DFT-r2SCAN run on 4H-silicon carbide, Mg(Si), substitutional site 2a, coordination number 4 with C ligands, mean bond length at the site 1.88 Å finished: distance from the Mg atom to its nearest neighbour, C (charge -1) = 2.06 Å, displacement of the Mg atom from the lattice site (charge -1) = 0.04 Å
DFT-HSE06 run on cubic diamond (carbon), Mg(C) finished: distance from the Mg atom to its nearest neighbour, C (charge +1) = 1.86 Å, displacement of the Mg atom from the lattice site (charge +1) = 0.03 Å, distance from the Mg atom to its nearest neighbour, C (charge 0) = 1.84 Å, displacement of the Mg atom from the lattice site (charge 0) = 0.03 Å, distance from the Mg atom to its nearest neighbour, C (charge -1) = 1.82 Å, displacement of the Mg atom from the lattice site (charge -1) = 0.01 Å